- Pb₄CdS₃Se₂ in I4/mmm, tetragonal, +2.4% uniaxial strain along [001]: HSEsol calculated band gap 0.74 eV
- Na₂AgRhCl₆ (sodium silver rhodium chloride) in Fm3̄m, cubic: hybrid DFT (HSE06) calculated band gap 2.36 eV
- Ti₃MoCo₂Si₃ (titanium molybdenum cobalt silicide) in Amm2, orthorhombic, -1% biaxial strain in the (001) plane: hybrid DFT (HSE06) calculated band gap 0.00 eV
- Mo2STe3 in P3m1: PBEsol+DMFT calculated band gap 0.00 eV